Simulation summary

r²SCAN gives Sn at the Σ19 (116)[1-10] symmetric tilt grain boundary in bcc Mo (substituting for Mo 1.1 Å from the boundary plane, one solute atom per 0.61 nm²) (remark: this method missed its lab check) a segregation energy from a substitutional site in bulk Mo (negative if bound) of -0.56 eV.